Calculated properties

Compound  Symmetry  System  Functional  Remark  Result
SrCa4S5  C2/m  (110) surface, 11.4 Å film  HSE06  -  mean nearest-neighbour distance 2.712 Å; extent of the slab's atomic coordinates along the surface normal 10.81 Å; closest atom–atom distance 2.518 Å
LaRhPdSi2  I-4m2  (100) surface, 4.1 Å film  r2SCAN  -  mean nearest-neighbour distance 2.463 Å; extent of the slab's atomic coordinates along the surface normal 2.799 Å; closest atom–atom distance 2.340 Å
Rh1 Ru4 Sc5 (101) surface  P4/mmm  9.3 Å film  r2SCAN  -  mean nearest-neighbour distance 2.652 Å; extent of the slab's atomic coordinates along the surface normal 8.546 Å; closest atom–atom distance 2.475 Å
Ag1 Bi1 Sn1 (110) surface  I4mm  11.9 Å film  r2SCAN  -  mean nearest-neighbour distance 2.908 Å; extent of the slab's atomic coordinates along the surface normal 9.734 Å; closest atom–atom distance 2.813 Å
Cr1 Ni1 P1 (001) surface  Pnma  6.7 Å film  PBEsol  not the ground state  mean nearest-neighbour distance 2.256 Å; extent of the slab's atomic coordinates along the surface normal 5.433 Å; closest atom–atom distance 2.186 Å
YTi2Ga2  I4/mmm  (100) surface, 8.0 Å film  r2SCAN  -  mean nearest-neighbour distance 2.660 Å; extent of the slab's atomic coordinates along the surface normal 6.083 Å; closest atom–atom distance 2.461 Å
Ba1 Ga1 Li1 P2 (001) surface  C2/m  8.3 Å film  HSE06  -  mean nearest-neighbour distance 2.552 Å; extent of the slab's atomic coordinates along the surface normal 5.671 Å; closest atom–atom distance 2.401 Å
half-Heusler ScNiSb (110) surface  -  12.8 Å film  r2SCAN  -  mean nearest-neighbour distance 2.565 Å; extent of the slab's atomic coordinates along the surface normal 11.02 Å; closest atom–atom distance 2.423 Å
Fe2 Ge1 O5 (001) surface  Cmcm  4.7 Å film  r2SCAN  -  mean nearest-neighbour distance 1.827 Å; extent of the slab's atomic coordinates along the surface normal 2.738 Å; closest atom–atom distance 1.759 Å
Mg2 S3 Te2 Zn3 (11-20) surface  R3m  4.1 Å film  HSE06  -  mean nearest-neighbour distance 2.348 Å; extent of the slab's atomic coordinates along the surface normal 2.922 Å; closest atom–atom distance 2.258 Å
Br1 Co1 S1  C2/m  free-standing 2D crystal, 1 layer  r2SCAN+rVV10  -  mean nearest-neighbour distance 2.280 Å; thickness between the outermost atoms 2.868 Å; cell parameter a 3.322 Å; length of lattice vector b 5.973 Å
Ag1 O6 V2 (100) surface  P-1  13.8 Å film  PBEsol  -  mean nearest-neighbour distance 1.739 Å; extent of the slab's atomic coordinates along the surface normal 12.52 Å; closest atom–atom distance 1.655 Å
PbSb2O6-type MnSb2O6 (11-20) surface  -  10.4 Å film  r2SCAN  -  mean nearest-neighbour distance 1.975 Å; extent of the slab's atomic coordinates along the surface normal 9.663 Å; closest atom–atom distance 1.870 Å
Ag3 As1 Ca3 Sb2 (10-10) surface  P-62m  19.0 Å film  r2SCAN  -  mean nearest-neighbour distance 2.885 Å; extent of the slab's atomic coordinates along the surface normal 17.82 Å; closest atom–atom distance 2.776 Å
La1 Ni1 P2 Sc1 (10-10) surface  P63mc  6.9 Å film  r2SCAN  -  mean nearest-neighbour distance 2.514 Å; extent of the slab's atomic coordinates along the surface normal 5.308 Å; closest atom–atom distance 2.226 Å
Pb1 Te2 Zn1  R3m  free-standing 2D crystal, 3 layers  HSE06+D3  -  mean nearest-neighbour distance 2.776 Å; thickness between the outermost atoms 22.46 Å; average interlayer spacing 8.650 Å
Cu2 Ga1 Ti3 (110) surface  P4/mmm  5.9 Å film  r2SCAN  -  mean nearest-neighbour distance 2.626 Å; extent of the slab's atomic coordinates along the surface normal 4.187 Å; closest atom–atom distance 2.506 Å
Ni2 Ta3 (110) surface  I4/mmm  6.7 Å film  r2SCAN  -  mean nearest-neighbour distance 2.568 Å; extent of the slab's atomic coordinates along the surface normal 4.612 Å; closest atom–atom distance 2.481 Å
LaNi4Si2  I4/mcm  (101) surface, 7.7 Å film  r2SCAN  -  mean nearest-neighbour distance 2.380 Å; extent of the slab's atomic coordinates along the surface normal 6.939 Å; closest atom–atom distance 2.300 Å
Cu2 S2 Se1 Si1 (010) surface  Imm2  11.0 Å film  HSE06  -  mean nearest-neighbour distance 2.187 Å; extent of the slab's atomic coordinates along the surface normal 9.270 Å; closest atom–atom distance 2.073 Å
Al1 Mn1 Pt1 Rh1 (110) surface  F-43m  4.3 Å film  PBEsol  -  mean nearest-neighbour distance 2.560 Å; extent of the slab's atomic coordinates along the surface normal 2.393 Å; closest atom–atom distance 2.544 Å
Co5GeSi4  P4/m  (110) surface, 18.1 Å film  r2SCAN  -  mean nearest-neighbour distance 2.292 Å; extent of the slab's atomic coordinates along the surface normal 17.68 Å; closest atom–atom distance 2.245 Å
As2 Ca1 (010) surface  Pnma  9.4 Å film  r2SCAN  -  mean nearest-neighbour distance 2.619 Å; extent of the slab's atomic coordinates along the surface normal 7.930 Å; closest atom–atom distance 2.420 Å
Mn1 Sb1 Ti1 (11-20) surface  P63/mmc  9.0 Å film  PBEsol  doubtful  mean nearest-neighbour distance 2.627 Å; extent of the slab's atomic coordinates along the surface normal 7.269 Å; closest atom–atom distance 2.538 Å